Calculated properties

Formula & Symmetry & System & measured & Functional & Remark & Result \\
\hline
LaAcCoAlO6 & P21/m & (112) surface, no spin & - & DFT-r2SCAN & - & surface formation energy 1.60 J m-2 \\
Cr2B2P & C2/m & - & - & DFT-r2SCAN & - & G 76 GPa; E-modulus 187 GPa \\
LiRh4InGa4 & P4/m & (121) surface plane & - & r2SCAN+rVV10 & - & work function φ 4.65 eV \\
BiCu2SbS4 & Cm & - & - & r2SCAN+rVV10 & - & G 23 GPa; E-modulus 59 GPa \\
Ca6In2O & Fm-3m & - & - & DFT-r2SCAN & - & E_f -1.01 eV atom⁻¹ \\
WC-type tungsten mononitride & - & (10-11) surface plane & - & DFT-r2SCAN & - & surface formation energy 1.57 J m-2 \\
Mg2AlNbO6 & R3 & - & - & DFT-r2SCAN & - & computed E_gap 4.31 eV \\
Ba3Ge8Si4O27 & C2 & - & - & DFT-HSE06 & - & volume 12.8 Å³/atom \\
Ba2HfSnO6 & Fm-3m & (110) surface plane & - & DFT-r2SCAN & - & surface formation energy 1.46 J m-2 \\
Pb3Pt2Sn5O20 & Cmmm & (110) surface & - & DFT-r2SCAN & - & surface formation energy 1.34 J m-2 \\
Sc2ZrRu2Zn2 & I4/mmm & - & - & DFT-PBEsol & - & incompressibility 116 GPa \\
Cu2AuBe2 & I4/mmm & - & - & DFT-r2SCAN & with spin-orbit coupling & energy above the convex hull of competing phases 42 meV/atom \\
Fe2Cr3O12 & R-3 & - & - & r2SCAN+U & - & computed minimum direct band gap 2.27 eV \\
LiAgAlBS4 & I-4 & (123) surface & - & DFT-r2SCAN & may be polar & surface formation energy 0.64 J m-2 \\
Zn3TeS2 & Cc & - & - & r2SCAN+rVV10 & - & computed E_gap 2.07 eV \\
yttrium orthoscandate & Ibca & - & - & DFT-HSE06 & - & net magnetic moment μ 0.00 μB/atom \\
Au4SnS2F4 & P4/mnc & - & - & r2SCAN+rVV10 & - & computed E_gap 1.58 eV \\
AuVO4 & P21/m & - & - & r2SCAN+rVV10 & - & net magnetic moment μ 0.00 μB/atom \\
Ag7Ga8MoTe4S12 & P1 & - & - & DFT-r2SCAN & - & volume 23.6 Å³/atom \\
Hf3Zr3Os4Tl3 & I4mm & - & - & DFT-r2SCAN & - & computed E_gap 0.00 eV \\
K4Ba5Pt4Zn4C12 & P-3m1 & no spin & - & r2SCAN+rVV10 & - & volume 23.0 Å³/atom \\
Al2Si2O7 & P43212 & - & Al2Si2O7 (metakaolinite): formation enthalpy = -3341 kJ/mol (298 K) & DFT-r2SCAN & - & E_f -2.95 eV atom⁻¹ \\
Cs5NiAs2 & P-3m1 & - & - & DFT-r2SCAN & - & E_f -0.36 eV atom⁻¹ \\
SmAu4Si2 & Cmmm & - & - & DFT-r2SCAN & - & volume 18.5 Å³/atom \\